compound & space group & experimental value & method & result \\
\hline
AsKS$_2$ & Cc & - & r2SCAN+rVV10 & density 2.64 g/cm³; energy above competing phases 27 meV/atom; cohesive energy 3.29 eV/atom \\
AlRbSe$_2$ & I$\bar{4}$2d & - & r²SCAN & density 3.72 g/cm³; energy above competing phases 64 meV/atom; cohesive energy 3.65 eV/atom \\
BaO$_6$SbSrY & F$\bar{4}$3m & - & r2SCAN+rVV10 & density 6.07 g/cm³; energy above competing phases 28 meV/atom; cohesive energy 5.84 eV/atom \\
O$_9$P$_2$Sr$_4$Ti$_5$ & P4/mbm & - & r²SCAN & density 4.82 g/cm³; energy above competing phases 16 meV/atom; cohesive energy 6.05 eV/atom; states at Fermi level 0.31 per eV per atom \\
As$_3$Pt$_4$Sr$_2$ & I$\bar{4}$m2 & - & r²SCAN & density 10.53 g/cm³; energy above competing phases 24 meV/atom; cohesive energy 4.79 eV/atom; states at Fermi level 0.51 per eV per atom \\
CuHfS$_5$Ta & P2$_1$/m & - & r2SCAN+rVV10 & density 5.89 g/cm³; energy above competing phases 37 meV/atom; cohesive energy 5.53 eV/atom \\
cubic O$_2$Zr & Fm$\bar{3}$m & density 5.89 g/cm³ (cubic, single crystal, synthetic gem cubic zirconia) & r²SCAN & density 6.22 g/cm³; energy above competing phases 57 meV/atom \\
Ga$_2$MgS$_2$Se$_2$ & R$\bar{3}$m & - & r2SCAN+rVV10 & density 4.14 g/cm³; cohesive energy 3.70 eV/atom \\
ZnCN2 & P42/mmc & - & r²SCAN & density 3.39 g/cm³; energy above competing phases 45 meV/atom; cohesive energy 4.77 eV/atom \\
CaPt2B & P6222 & - & r²SCAN & density 11.27 g/cm³; energy above competing phases -11 meV/atom; cohesive energy 5.77 eV/atom; states at Fermi level 0.42 per eV per atom \\
InPb & R$\bar{3}$m & - & r²SCAN & density 9.19 g/cm³; cohesive energy 2.59 eV/atom; states at Fermi level 0.45 per eV per atom \\
AgLiTe & Pnma & - & r²SCAN & density 5.91 g/cm³; energy above competing phases 30 meV/atom; cohesive energy 2.86 eV/atom \\